Simulation summary

With DFT (r2SCAN), we obtain for ScZn2Ga (Cmcm, orthorhombic) an electrons per atom (filled shells, Sc 3d) of 2.0, a band centre from the Fermi level (filled shells, Sc 3d) of -1.70 eV, an electrons per atom (filled shells, Zn 3d) of 9.9, a band centre from the Fermi level (filled shells, Zn 3d) of -7.59 eV, an electrons per atom (filled shells, Ga 4s) of 1.4 and a band centre from the Fermi level (filled shells, Ga 4s) of -7.02 eV.
With r2SCAN+rVV10, we obtain for La4ReBr5 (C2/m, monoclinic) an electrons per atom (filled shells, La 5d) of 1.9, a band centre from the Fermi level (filled shells, La 5d) of -2.84 eV, an electrons per atom (filled shells, La 4f) of 0.2, a band centre from the Fermi level (filled shells, La 4f) of -2.08 eV, an electrons per atom (filled shells, Re 5d) of 6.1 and a band centre from the Fermi level (filled shells, Re 5d) of -1.69 eV.